Simulation summary

Within GGA-PBEsol, CSScY in R3m, No. 160 is found to have a N(E) within ~0.2 eV of E_F of 0.077 states/eV per atom, a Hill shear modulus of 83.74 GPa, an E_Hill of 204.0 GPa, a C11 of 229.2 GPa, a C12 of 69.73 GPa and a C13 of 65.56 GPa.